Computed values

At the GGA-PBEsol level, calcium fluoride (No. 62) shows a bulk modulus of 80 GPa. Measurements on it find a bulk modulus of 74.5 GPa (PbCl2 type).
At the r²SCAN level, Ba2NiPdO6 (No. 146) shows a heat of formation of -1.6 eV per atom.
According to MACE-MPA-0+D3(BJ) (machine-learned potential), BaAg2SiO3Se (Cmm2) (remark: doubtful: it relaxed to a cell whose proportions differ from the given one's by over 8%; without LO-TO splitting) has a highest optical phonon frequency at Γ of 907 cm-1.
According to r²SCAN, Ga2Se2Te (No. 109) has a CBM effective mass of 0.40 m0.